DFT results

## CaI3(SCN) in #31
r²SCAN+rVV10 results
remark: without LO-TO splitting
top zone-centre optical mode: 2186 cm-1